Calculated properties

Zn6S3Se2Te (P3m1), Cu substituting for Zn (site 4 of 6), 1 in 18 by DFT (PBEsol) (remark: doubtful) -> net spin magnetization integrated over the cell 0.245 μ_B, largest local spin magnetic moment μ_spin 0.114 μ_B
Hf₃CN₂ (P4/mmm), neutral V_N (site 3 of 3), 48-atom host supercell by DFT (PBEsol) -> DOS near EF (about ±0.4 eV) 0.241 states/eV per atom
ScAsTe(100) slab (P4/nmm), 5.8 Å thick film by HSE06 hybrid DFT -> calculated Eg 0.00 eV
alpha-CsReO4 (I41/amd), (001) surface, 7.3 Å film by r2SCAN meta-GGA -> conduction band minimum below the vacuum level 2.93 eV